Calculated properties

- monoclinic zirconium oxide, defect pair of H in an interstitial position and a substitutional Sc impurity at the Zr site ($\mathrm{H_{i}}$–$\mathrm{Sc_{Zr}}$), q = 0: r2SCAN (remark: such values missed their lab check) initial-state O 1s core-level binding-energy shift relative to the perfect crystal (single atom 3.1 Å from the defect center, lower value of the 2 inequivalent sites at that distance) -0.16 eV, initial-state O 1s core-level binding energy shift relative to the pristine crystal for an atom 3.1 Å from the defect center (higher value of 2 inequivalent site types at that distance) 0.05 eV, O 1s E$_B$(defective) − E$_B$(pristine) in the initial-state picture for an atom 3.2 Å from the defect centre 0.00 eV, O 1s E$_B$(defective) − E$_B$(pristine) in the initial-state picture for an atom 3.6 Å from the defect centre 0.02 eV, O 1s E$_B$(defective) − E$_B$(pristine) in the initial-state picture for an atom 3.7 Å from the defect centre 0.04 eV, O 1s E$_B$(defective) − E$_B$(pristine) in the initial-state picture for an atom 5.3 Å from the defect centre 0.16 eV
- baddeleyite-type hafnium dioxide, defect pair of an O-site vacancy and a substitutional La impurity at the Hf site (VO–LaHf), charge state -1, at the O site coordinated by 3 Hf at 2.04–2.14 Å: r2SCAN (remark: such values missed their lab check) O 1s E$_B$(defective) − E$_B$(pristine) in the initial-state picture for an atom 3.1 Å from the defect centre -0.06 eV, mean O 1s BE shift vs. defect-free bulk in the initial-state approximation (2 atoms 3.3 Å from the defect centre, lower-valued of 2 groups at this distance) -0.48 eV, initial-state O 1s core-level binding energy shift relative to the pristine crystal for an atom 3.3 Å from the defect center (higher value of 2 inequivalent site types at that distance) -0.16 eV, O 1s E$_B$(defective) − E$_B$(pristine) in the initial-state picture for an atom 3.4 Å from the defect centre -0.05 eV, O 1s E$_B$(defective) − E$_B$(pristine) in the initial-state picture for an atom 3.9 Å from the defect centre -0.07 eV, O 1s E$_B$(defective) − E$_B$(pristine) in the initial-state picture for an atom 4.9 Å from the defect centre -0.37 eV
- cubic yttrium(III) oxide in Ia-3, defect pair of a substitutional Zr impurity at the Y site and a substitutional F impurity at the O site (ZrY–FO), charge state -2, at the Y site coordinated by 6 O at 2.25–2.33 Å: r2SCAN (remark: such values missed their lab check; the ground state's spin is unsure) O 1s E$_B$(defective) − E$_B$(pristine) in the initial-state picture for an atom 2.2 Å from the defect centre -0.06 eV, O 1s E$_B$(defective) − E$_B$(pristine) in the initial-state picture for an atom 2.6 Å from the defect centre -0.81 eV, O 1s E$_B$(defective) − E$_B$(pristine) in the initial-state picture for an atom 3.1 Å from the defect centre -0.14 eV, O 1s E$_B$(defective) − E$_B$(pristine) in the initial-state picture for an atom 3.3 Å from the defect centre -0.66 eV, O 1s E$_B$(defective) − E$_B$(pristine) in the initial-state picture for an atom 3.5 Å from the defect centre -0.75 eV, O 1s E$_B$(defective) − E$_B$(pristine) in the initial-state picture for an atom 3.6 Å from the defect centre -0.67 eV
- bixbyite In2O3 in Ia-3, Mo on In's site next to interstitial O, charge +1, on the In site with 6 O at 2.13 to 2.23 Å: r2SCAN (remark: such values missed their lab check) initial-state O 1s core-level binding-energy shift relative to the perfect crystal (single atom 3.2 Å from the defect center, lower value of the 2 inequivalent sites at that distance) 0.17 eV, initial-state O 1s core-level binding energy shift relative to the pristine crystal for an atom 3.2 Å from the defect center (higher value of 2 inequivalent site types at that distance) 0.34 eV, initial-state chemical shift of the oxygen 1s binding energy, referenced to the perfect host, for the atom with the 3rd highest value among 3 distinct kinds located 3.4 Å from the centre of the defect -0.02 eV, oxygen 1s initial-state chemical shift in binding energy, referenced to the perfect lattice, for the atom with the 2nd highest value among 3 distinct kinds lying 3.4 Å from the centre of the defect 0.36 eV, initial-state O 1s core-level binding-energy shift relative to the perfect crystal (single atom 3.4 Å from the defect center, highest value among 3 inequivalent sites at that distance) 0.52 eV, O 1s E$_B$(defective) − E$_B$(pristine) in the initial-state picture for an atom 3.6 Å from the defect centre 0.38 eV
- ordered Hf$_{0.5}$Zr$_{0.5}$O$_2$ in Pc, defect pair of a substitutional Ti impurity at the Hf site and a substitutional C impurity at the O site (TiHf–CO), +2 charge state, polar o-phase, Hf and Zr ordered on alternate (001) planes, O site with O–Hf = 2.04–2.13 Å (×2) and O–Zr = 2.17 Å (×1): r2SCAN (remark: such values missed their lab check) initial-state O 1s core-level binding-energy shift relative to the perfect crystal (single atom 3.2 Å from the defect center, lower value of the 2 inequivalent sites at that distance) 0.27 eV, initial-state ΔE$_B$(O 1s) w.r.t. perfect crystal (avg. of 2 atoms at r = 3.2 Å from defect center, higher-valued of 2 site types at this r) 0.36 eV, O 1s E$_B$(defective) − E$_B$(pristine) in the initial-state picture for an atom 3.4 Å from the defect centre 0.36 eV, initial-state O 1s core-level binding-energy shift relative to the perfect crystal (single atom 3.5 Å from the defect center, lower value of the 2 inequivalent sites at that distance) 0.23 eV, initial-state O 1s core-level binding energy shift relative to the pristine crystal for an atom 3.5 Å from the defect center (higher value of 2 inequivalent site types at that distance) 0.48 eV, O 1s E$_B$(defective) − E$_B$(pristine) in the initial-state picture for an atom 5.0 Å from the defect centre 0.47 eV